Computed values

With r2SCAN+rVV10, we obtain for the etch step (*Ge)GeH3 + HF(g) → *GeH + GeH3F(g) (HF breaking the last Ge-Ge back bond) on Ge(111) surface with each topmost Ge atom bonded to one H atom (A_cell = 1.25 nm²) (remark: its k-points omit Γ, so the gap may be too wide) an E_LUMO − E_vac of the slab (after the step, any gaseous product desorbed) of -3.20 eV.

With HSE06-D3(BJ)//r2SCAN+rVV10, we obtain for the etch step (*O)3Si(OH) + H2O(g) + H2O(g) → (*O)2Si(OH)2 + *OH + H2O(g) (H2O breaking the Si-O back bond, with a second H2O as the proton's relay) on amorphous SiO2 with a surface concentration of 1.4 free –OH sites/nm² (surface Si with pre-reaction bonds to O of 1.62, 1.64, 1.64 and 1.66 Å, of which the 1.66 Å one breaks, lateral cell area 1.45 nm²) (remark: one patch of a glass that a learned potential made; one site of one small amorphous model; the surface is metastable, as it has a lower form) an E_LUMO − E_vac of the slab (after the step, any gaseous product desorbed) of -1.70 eV.

Calculations on the reaction N-H* + BEt3 → N-BEt2* + C2H6 (first ligand exchange) on β-Si3N4(0001) surface with 6.0 NH2/nm² and 6.0 NH/nm² (A_cell = 1.50 nm²) with HSE06-D3(BJ)//r2SCAN+rVV10 yield a vacuum-referenced LUMO level of the slab after the step and desorption of any gaseous product of -0.87 eV.